Calculated properties

crystal & symmetry & system & functional & remark & result \\
\hline
rhombohedral lanthanum aluminium oxide & #167 & N–vacancy defect pair ($\mathrm{N_{O}}$–$\mathrm{v_{O}}$), lowest-energy configuration for each charge state & DD-r²SCAN & rough, as the host's stress is far from linear; not checked against measurements & Ω$_{rel}$ for q = -1 with E$_F$ at the valence-band maximum 1.5 Å^3; relaxation volume at charge -1, Fermi level at the bottom of the conduction band 2.9 Å^3; dE_f/dε_∥ ((001) biaxial strain, tension positive, charge state -1, E$_F$ = E$_{VBM}$) -4 meV/%; strain derivative of the defect formation energy for uniaxial stress along [100] (tensile strain positive), charge state -1, E$_F$ at the VBM, minimum over defect orientations -73 meV/%; maximum strain derivative of the defect formation energy over orientations, uniaxial tension along [100], charge state -1, Fermi level at the VBM 44 meV/% \\
nickel & #225 & close-packed B-type step (triangular microfacet) on the (111) surface, unreconstructed monolayer-high step modeled by a (775) vicinal slab with 13.4 Å terraces, at the Ni site having 7 neighbors within a radius of 2.94 Å & DFT (PBEsol) & - & outward displacement from the bulk position normal to the vicinal surface -0.11 angstrom; mean bond-length relaxation (d − d$_{bulk}$)/d$_{bulk}$ -1.8 %; ε$_d$ − E$_F$ (occupied states only) -1.69 eV; on-site magnetic moment m 0.74 Bohr magnetons \\
reaction TiI4* + H* → TiI3* + HI* on Al-terminated γ-TiAl(110) precovered with 8.8 H per nm² & - & periodic surface cell of 1.37 square nanometres & optB88-vdW//rev-vdW-DF2 & the same calculation in rev-vdW-DF2 missed its lab check on clean surfaces' barriers; the barrier may be too high, as the path starts above the reactants' lowest state; the layer rearranges into a higher form than its reference, and a lower one may exist; the path's real top is probably higher; only an estimate, as no saddle converged & activation barrier with respect to the separately adsorbed reactants 2.52 eV \\
low-density amorphous InGaZnO$_4$ (5.24 g/cm³) & - & Ga atom (bonded to 4 O; 3.98 Å from the defect) at an O vacancy with one H 2.5 Å away (charge -1; as H on metal; the missing O was bonded to 2 In and 2 Zn; the metals nearest to the vacant site are In at 1.7 Å, Zn at 1.8 Å, In at 2.1 Å, Zn at 2.3 Å and Ga at 3.4 Å) & LAK on r²SCAN geometries & such values missed their lab check; a learned potential made the glass; it may ionize in a larger cell; metals trap two of the electrons, and in HSE06 such forms are almost never as stable as charge +1 & ⁷¹Ga quadrupole coupling constant (C_Q) 5.4 MHz \\
oxidative-addition intermediate in the homogeneous gas reaction between IrCl3 and SiH2Cl2 that produces IrH(SiHCl2)Cl3 & - & on the triplet surface, with both reactant-side and product-side bonds & r²SCAN-D4//ωB97X-D3(BJ) & not checked against measurements; strong spin-orbit coupling is left out & ΔH_298 with respect to the isolated reactants -86.1 kJ/mol \\
monoclinic zirconium(IV) oxide & - & N–Sc defect pair ($\mathrm{N_{O}}$–$\mathrm{Sc_{Zr}}$), net charge +1, electron spin 1/2, host O site with 3 bonds to Zr averaging 2.09 Å, symmetry close to C1 & HSE06 hybrid DFT & - & N↑ − N↓ summed over all N atoms 0.79 electrons; N↑ − N↓ summed over all O atoms 0.20 electrons; N↑ − N↓ summed over all Sc atoms 0.00 electrons; N↑ − N↓ summed over all Zr atoms 0.01 electrons \\
rutile TiO2 & P42/mnm & Mo on Ti's site, net spin 1 μB at charge +1 and 2 μB at charge 0 & DD-r²SCAN + one-dimensional multiphonon theory with HSE06 coupling & depends on the cell's size; from an extrapolated curve; other routes probably dominate; such values missed their lab check badly, and real capture can be far faster & direct multiphonon electron capture cross-section at 300 K, charge state +1 4.4e-17 cm² \\
α-cristobalite SiO$_2$(101) with a single-silanol density of 4.9 nm⁻² & - & band of the Hf-O stretch of O bonded to Ge and Hf (mixed with the Ge-O stretch of O bonded to Ge and Hf; one mode per cell) at the reacting site after the step Ge-O-H* + HfCl4 → Ge-O-HfCl3* + HCl (earlier: GeCl4 binds at O-H and loses Cl as HCl, then H2O replaces the grafted group's Cl with OH, releasing HCl (three times)), slab model with a cell area of 1.6 nm² & rev-vdW-DF2 & not checked against measurements; the product may have lower forms & out-of-plane IR intensity per cell 19 km/mol \\